| Formula | System | Method | Remark | ⁹¹Zr isotropic hyperfine coupling constant [MHz] |
|---|---|---|---|---|
| monoclinic zirconium dioxide | titanium–carbon defect pair (Ti<sub>Zr</sub>–C<sub>O</sub>), charge -1, spin 1/2, on the O site with 4 Zr at a mean 2.21 Å, about C1 symmetry, nucleus: Zr with 6 O at 2.04 to 2.30 Å and 1 C at 2.35 Å, 2.35 Å from the atom with the most spin | HSE | hardly checked against measurements for such a metal; this charge is never the stable one; the isotropic part is numerically unsure by about 3 MHz; the isotropic part lacks core polarization | -73.4 |